First-principles data

C8GeSi7 in Pmm2, no. 25, carriers: both by full matrix elements in PBEsol, on HSE06's bands => electron mobility from full matrix elements 1900 cm²/(V s), hole mobility from full matrix elements 350 cm²/(V s)
C4GeSi3 in P-4m2, no. 115, carriers: electrons by full matrix elements in PBEsol, on HSE06's bands => electron mobility from full matrix elements 1800 cm²/(V s)
cuprite (cuprous oxide), carriers: electrons by full matrix elements in PBEsol, on HSE06's bands => electron mobility from full matrix elements 330 cm²/(V s)
AlCLi in F-43m, no. 216, carriers: electrons by full matrix elements in PBEsol, on HSE06's bands => electron mobility from full matrix elements 1100 cm²/(V s)
WMoSe2S2 in P-6m2, carriers: electrons by full matrix elements in PBEsol, on HSE06's bands => electron mobility from full matrix elements 290 cm²/(V s)
ZnGa2GeAs4 in I-42m, carriers: both by full matrix elements in PBEsol, on HSE06's bands (remark: not converged) => electron mobility from full matrix elements 9300 cm²/(V s)
alpha-MgH2 in P42/mnm, carriers: electrons by full matrix elements in PBEsol, on HSE06's bands => electron mobility from full matrix elements 170 cm²/(V s)
zincblende aluminum arsenide in F-43m, no. 216, carriers: electrons by full matrix elements in PBEsol, on HSE06's bands => electron mobility from full matrix elements 540 cm²/(V s)
1T-zirconium diselenide by full matrix elements in PBEsol, on HSE06's bands => electron mobility from full matrix elements 52 cm²/(V s)
BBe2CuS4 in I-4, no. 82, carriers: electrons by full matrix elements in PBEsol, on HSE06's bands => electron mobility from full matrix elements 320 cm²/(V s)
Zn2GeSiAs4 in I-4, carriers: electrons by full matrix elements in PBEsol, on HSE06's bands => electron mobility from full matrix elements 1700 cm²/(V s)
Rb2PbO3 in Cmc21, carriers: electrons by full matrix elements in PBEsol, on HSE06's bands => electron mobility from full matrix elements 35 cm²/(V s)